DFT results

Compound & Space group & Theory & Theoretical smallest direct gap [eV] \\
\hline
Ba2AuAs & Fm-3m & M06 & 1.703 \\